Calculated properties

optB88-vdW gives cesium cyanide in Pmmn a m_e* of 0.74 m0.